First-principles data

Compound & System & Method & Remark & Result \\
\hline
low-density amorphous InGaZnO$_4$ (5.53 g/cm³) & O atom (neighbours Ga at 1.81 Å (which has 3 O), Zn at 1.89 Å (4 O), Zn at 1.97 Å (5 O); 2.59 Å from the defect) at an O vacancy (charge +1; the missing O was bonded to 1 In, 1 Ga and 1 Zn; nearest metals Ga at 1.9 Å, In at 2.1 Å, Zn at 2.7 Å, Zn at 2.8 Å and Zn at 3.4 Å) & r²SCAN & a learned potential made the glass; it may ionize in a larger cell; this form is never the stable one in HSE06 & integrated s spin density within the atom's PAW sphere 0.007 electrons; p component of the local spin magnetization in the PAW sphere 0.050 electrons \\
a-In-Ga-O (cation ratio In:Ga = 1:5) & Ga atom (neighbours O at 1.88, 1.94, 1.95 and 2.31 Å; nearest metal In at 2.93 Å; 1.95 Å from the defect) with the most spin in its sphere at an O vacancy holding one H (charge 0; as H on metal; the missing O was bonded to 1 In and 2 Ga; nearest metals Ga at 1.9 Å, In at 2.1 Å, Ga at 2.1 Å, Ga at 3.1 Å and Ga at 3.6 Å) & HSE06 on r2SCAN geometries & a learned potential made the glass; this form is never the stable one in HSE06 & integrated s spin density within the atom's PAW sphere 0.117 electrons; p component of the local spin magnetization in the PAW sphere 0.087 electrons; n$_d$↑ − n$_d$↓ in the atom's PAW sphere 0.010 electrons \\
a-In-Zn-O (cation ratio In:Zn = 1:2) & In atom (neighbours O at 2.14, 2.16, 2.17, 2.18, 2.22 and 2.28 Å; nearest metal Zn at 3.12 Å; 5.46 Å from the defect) at an O vacancy holding one H (charge 0; as H on metal; the missing O was bonded to 1 In and 3 Zn; nearest metals Zn at 2.0 Å, Zn at 2.2 Å, Zn at 2.3 Å, In at 2.4 Å and Zn at 2.7 Å) & HSE06 on r2SCAN geometries & a learned potential made the glass; it may ionize in a larger cell; this form is never the stable one in HSE06 & integrated s spin density within the atom's PAW sphere 0.001 electrons; p component of the local spin magnetization in the PAW sphere 0.000 electrons; n$_d$↑ − n$_d$↓ in the atom's PAW sphere 0.000 electrons \\
a-Ga-Zn-O (cation ratio Ga:Zn = 2:1) & Zn atom (neighbours O at 1.94, 2.02 and 2.02 Å; H at 1.80 Å; nearest metal Ga at 2.78 Å; 1.8 Å from the defect) at an O vacancy holding one H (charge 0; as H on metal; the missing O was bonded to 2 Ga and 1 Zn; nearest metals Ga at 1.7 Å, Ga at 2.1 Å, Zn at 2.2 Å, Ga at 3.1 Å and Ga at 3.3 Å) & r²SCAN & a learned potential made the glass; it may ionize in a larger cell; this form is never the stable one in HSE06 & integrated s spin density within the atom's PAW sphere 0.010 electrons; p component of the local spin magnetization in the PAW sphere 0.009 electrons; n$_d$↑ − n$_d$↓ in the atom's PAW sphere 0.002 electrons \\
a-Ga-Zn-O (cation ratio Ga:Zn = 1:1) & Zn atom (neighbours O at 1.87, 1.94, 2.04 and 2.28 Å; nearest metal Zn at 2.84 Å; 3.22 Å from the defect) at an O vacancy (charge +1; the missing O was bonded to 1 Ga and 2 Zn; nearest metals Ga at 1.5 Å, Zn at 2.1 Å, Zn at 2.2 Å, Ga at 2.9 Å and Ga at 3.2 Å) & LAK on r2SCAN geometries & a learned potential made the glass; this form is never the stable one in HSE06 & integrated s spin density within the atom's PAW sphere 0.003 electrons; p component of the local spin magnetization in the PAW sphere 0.002 electrons; n$_d$↑ − n$_d$↓ in the atom's PAW sphere 0.001 electrons \\
a-Ga-Zn-O (cation ratio Ga:Zn = 5:1) & Zn atom (neighbours O at 1.92, 1.97, 2.03, 2.10 and 2.37 Å; nearest metal Zn at 3.00 Å; 4.25 Å from the defect) at an O vacancy holding two H (charge +1; as unbonded H and H on metal; the missing O was bonded to 3 Ga; nearest metals Ga at 1.7 Å, Ga at 2.1 Å, Ga at 2.5 Å, Ga at 3.0 Å and Ga at 3.4 Å) & r²SCAN & a learned potential made the glass; this form is never the stable one in HSE06 & integrated s spin density within the atom's PAW sphere 0.001 electrons; p component of the local spin magnetization in the PAW sphere 0.001 electrons; n$_d$↑ − n$_d$↓ in the atom's PAW sphere 0.002 electrons \\
a-Ga-Zn-O (cation ratio Ga:Zn = 1:2) & Ga atom (neighbours O at 1.83, 1.86 and 1.90 Å; nearest metal Zn at 2.94 Å; 1.75 Å from the defect) with the most spin in its sphere at an O vacancy (charge +1; the missing O was bonded to 1 Ga and 3 Zn; nearest metals Ga at 1.7 Å, Zn at 1.8 Å, Zn at 2.6 Å, Zn at 2.6 Å and Zn at 3.5 Å) & LAK on r2SCAN geometries & a learned potential made the glass; this form is never the stable one in HSE06 & integrated s spin density within the atom's PAW sphere 0.095 electrons; p component of the local spin magnetization in the PAW sphere 0.101 electrons; n$_d$↑ − n$_d$↓ in the atom's PAW sphere 0.007 electrons \\
a-In-Ga-O (cation ratio In:Ga = 3:1) & In atom (neighbours O at 2.02, 2.03, 2.04 and 2.06 Å; nearest metal Ga at 3.42 Å; 2.32 Å from the defect) at an O vacancy (charge +1; the missing O was bonded to 2 In and 1 Ga; nearest metals Ga at 2.0 Å, In at 2.3 Å, In at 2.4 Å, Ga at 2.9 Å and In at 3.5 Å) & r²SCAN & a learned potential made the glass; it may ionize in a larger cell; this form is never the stable one in HSE06 & integrated s spin density within the atom's PAW sphere 0.006 electrons; p component of the local spin magnetization in the PAW sphere 0.003 electrons; n$_d$↑ − n$_d$↓ in the atom's PAW sphere 0.002 electrons \\
amorphous indium gallium zinc oxide with an atomic ratio of In:Ga:Zn = 5:1:3 & In atom (neighbours O at 2.10, 2.13, 2.16, 2.17 and 2.37 Å; nearest metal Zn at 3.14 Å; 4.16 Å from the defect) at an O vacancy (charge +1; the missing O was bonded to 3 In and 1 Zn; nearest metals Zn at 1.8 Å, In at 2.1 Å, In at 2.2 Å, In at 2.8 Å and Zn at 3.0 Å) & LAK on r2SCAN geometries & a learned potential made the glass; it may ionize in a larger cell; this form is never the stable one in HSE06 & integrated s spin density within the atom's PAW sphere 0.005 electrons; p component of the local spin magnetization in the PAW sphere 0.001 electrons; n$_d$↑ − n$_d$↓ in the atom's PAW sphere 0.000 electrons \\
amorphous indium gallium zinc oxide with an atomic ratio of In:Ga:Zn = 1:4:1 & Ga atom (neighbours O at 1.93, 1.96, 1.98 and 2.04 Å; nearest metal Ga at 2.81 Å; 1.82 Å from the defect) with the most spin in its sphere at an O vacancy (charge +1; the missing O was bonded to 1 In, 2 Ga and 1 Zn; nearest metals Ga at 1.8 Å, In at 2.3 Å, Zn at 2.7 Å, Ga at 2.8 Å and Zn at 3.2 Å) & r²SCAN & a learned potential made the glass; this form is never the stable one in HSE06 & integrated s spin density within the atom's PAW sphere 0.093 electrons; p component of the local spin magnetization in the PAW sphere 0.088 electrons; n$_d$↑ − n$_d$↓ in the atom's PAW sphere 0.011 electrons \\
amorphous indium gallium zinc oxide with an atomic ratio of In:Ga:Zn = 1:1:4 & In atom (neighbours O at 2.11, 2.11, 2.12, 2.14 and 2.17 Å; nearest metal In at 3.15 Å; 3.03 Å from the defect) at an O vacancy (charge +1; the missing O was bonded to 1 In and 2 Zn; nearest metals Zn at 1.8 Å, In at 1.9 Å, Zn at 1.9 Å, Zn at 2.9 Å and In at 3.0 Å) & LAK on r2SCAN geometries & a learned potential made the glass; this form is never the stable one in HSE06 & integrated s spin density within the atom's PAW sphere -0.001 electrons; p component of the local spin magnetization in the PAW sphere -0.001 electrons; n$_d$↑ − n$_d$↓ in the atom's PAW sphere 0.000 electrons \\
amorphous indium gallium zinc oxide with an atomic ratio of In:Ga:Zn = 3:1:1 & O atom (neighbours In at 2.12 Å (which has 5 O), In at 2.21 Å (4 O), In at 2.23 Å (6 O), In at 2.24 Å (6 O); 2.43 Å from the defect) at an O vacancy holding one H (charge 0; as H on metal; the missing O was bonded to 2 In, 1 Ga and 1 Zn; nearest metals In at 2.0 Å, In at 2.1 Å, In at 2.5 Å, Zn at 2.6 Å and Ga at 3.2 Å) & r²SCAN & a learned potential made the glass; this form is never the stable one in HSE06 & integrated s spin density within the atom's PAW sphere 0.007 electrons; p component of the local spin magnetization in the PAW sphere 0.068 electrons \\
amorphous indium gallium zinc oxide with an atomic ratio of In:Ga:Zn = 2:3:1 & In atom (neighbours O at 2.06, 2.17, 2.25 and 2.25 Å; nearest metal Zn at 2.94 Å; 3.85 Å from the defect) with the most spin in its sphere at an O vacancy holding one H (charge 0; as H on metal; the missing O was bonded to 1 In and 2 Ga; nearest metals In at 2.0 Å, Zn at 2.2 Å, In at 3.1 Å, Ga at 3.2 Å and Ga at 3.2 Å) & r²SCAN & a learned potential made the glass; this form is never the stable one in HSE06 & integrated s spin density within the atom's PAW sphere 0.135 electrons; p component of the local spin magnetization in the PAW sphere 0.081 electrons; n$_d$↑ − n$_d$↓ in the atom's PAW sphere 0.009 electrons \\
amorphous indium gallium zinc oxide with an atomic ratio of In:Ga:Zn = 1:3:2 & Ga atom (neighbours O at 1.82, 1.92 and 1.95 Å; H at 1.95 Å; nearest metal Zn at 2.70 Å; 1.69 Å from the defect) with the most spin in its sphere at an O vacancy holding one H (charge 0; as H on metal; the missing O was bonded to 2 Ga and 1 Zn; nearest metals Ga at 1.7 Å, Zn at 1.9 Å, Ga at 1.9 Å, Ga at 2.9 Å and Zn at 3.5 Å) & r²SCAN & a learned potential made the glass; this form is never the stable one in HSE06 & integrated s spin density within the atom's PAW sphere 0.116 electrons; p component of the local spin magnetization in the PAW sphere 0.100 electrons; n$_d$↑ − n$_d$↓ in the atom's PAW sphere 0.009 electrons \\
amorphous In-Ga-Zn oxide (In:Ga:Zn = 1:3:6) & Ga atom (neighbours O at 1.82, 1.82 and 1.82 Å; nearest metal Zn at 2.97 Å; 1.83 Å from the defect) with the most spin in its sphere at an O vacancy (charge +1; the missing O was bonded to 1 Ga and 3 Zn; nearest metals Ga at 1.8 Å, Zn at 1.9 Å, Zn at 2.3 Å, Zn at 2.7 Å and Zn at 3.0 Å) & HSE06 on r2SCAN geometries & a learned potential made the glass; this form is never the stable one in HSE06 & integrated s spin density within the atom's PAW sphere 0.058 electrons; p component of the local spin magnetization in the PAW sphere 0.089 electrons; n$_d$↑ − n$_d$↓ in the atom's PAW sphere 0.013 electrons \\
a-In-Zn-O (cation ratio In:Zn = 1:3) & O atom (neighbours Zn at 1.94 Å (which has 4 O), Zn at 1.97 Å (4 O), Zn at 2.00 Å (4 O), In at 2.21 Å (4 O); 2.72 Å from the defect) at an O vacancy (charge +1; the missing O was bonded to 2 In and 2 Zn; nearest metals In at 1.8 Å, Zn at 2.3 Å, In at 2.6 Å, Zn at 3.2 Å and Zn at 3.3 Å) & LAK on r2SCAN geometries & a learned potential made the glass; it may ionize in a larger cell; this form is never the stable one in HSE06 & integrated s spin density within the atom's PAW sphere 0.007 electrons; p component of the local spin magnetization in the PAW sphere 0.061 electrons \\